First-principles data

## Cs2InBiBr6 [Fm-3m]
DFT-r2SCAN results
orientationally averaged effective hole mass (harmonic average): 0.079 m₀

## Sr2AuCd3 [Imm2]
MACE-MPA-0 (machine-learned potential) results
mean atomic volume: 29.4 Å3/atom

## CeCoSi [P4/nmm]
WC results
magnetization M: 0.00 μB/atom

## LaHgGa [P63/mmc]
DFT-r2SCAN results
density of states within about 0.2 eV of the Fermi energy: 0.623 states/eV per atom

## Ga3AlP2SbAs [P1], at 4 GPa
DFT-PBEsol results
orientationally averaged effective hole mass (harmonic average): 0.172 m₀

## lutetium sulfide [Pnma], +1% uniaxial deformation along [001]
DFT-r2SCAN results
a: 10.37 Å
cell length b: 3.765 Å
cell parameter along the c axis: 10.49 Å
mass density: 7.235 g/cm³
average nearest-neighbor distance: 2.715 Å
minimum first-shell coordination distance d_min of S: 2.689 Å
experimental value: unstrained Lu2S3 (rhombohedral, R-3c): density 6.26 g/cm³ (298 K)

## Co3PtGe4 [C2/m]
HSE12s results
calculated energy band gap: 0.00 eV

## cobalt(II) sulfide [I4/m]
DFT (LDA) results
density of states within about 0.2 eV of the Fermi energy: 0.747 states/eV per atom

## Au3SiTe4 [I-42m]
PET-OMat-S (machine-learned potential) results
lowest zone-center optical phonon frequency (negative if imaginary): 26.09 cm^-1

## Ba2SrIn2As4 [C2/m]
DFT-r2SCAN results
mean atomic volume: 30.4 Å3/atom

## InSbSnTe4, sheet
DFT (LDA) results
remark: doubtful
ionization energy: 4.94 eV

## ScBiH2ClI3 [P3m1]
HSE06+D3 results
calculated direct band gap: 1.660 eV

## VMnIrRh [Pmmm]
v2-sregTM results
remark: doubtful
density of states within about 0.2 eV of the Fermi energy: 0.808 states/eV per atom
average electron speed at the Fermi level: 4.131 10⁵ m/s
spin polarisation in the vicinity of the Fermi level: -38.37 %
highest spin magnetic moment among all atomic sites: 2.432 Bohr magnetons

## Cr2B3 [Cmcm]
MACE-MPA-0 (machine-learned potential) results
ΔH_f: -0.44 eV/atom

## CeFeSi [P4/nmm], +1.5% biaxial strain in the (001) plane
PET-OMat-S (machine-learned potential) results
elastic strain energy: 4.494 meV/atom
average in-plane stress (tensile positive): 2.648 GPa

## CaCu3O4 [Cmmm]
DFT-PBEsol results
remark: doubtful
G_VRH: 42.16 GPa
Young's modulus E in the Hill approximation: 111.8 GPa
Poisson's ratio (Voigt–Reuss–Hill average): 0.326
longitudinal sound velocity v_l (polycrystalline): 5.626 km/s
aggregate shear-wave velocity V_S: 2.861 km/s
Debye temperature derived from elastic moduli: 418.4 K